formula	case	method	remark	result
gaseous RuOI⁺	singlet, cation of: iodooxoruthenium	B2GP-PLYP-D3(BJ)//ωB97X-D3(BJ)	a ground state's spin is unsure	quintet-state electronic energy relative to the singlet state 0.16 eV
gaseous MnCl(CO)3	name: tricarbonylchloromanganese	B2GP-PLYP-D3(BJ)//ωB97X-D3(BJ)	-	quintet-state electronic energy relative to the singlet state 1.43 eV; S–T gap E<sub>triplet</sub> − E<sub>singlet</sub> (without ZPVE) 1.29 eV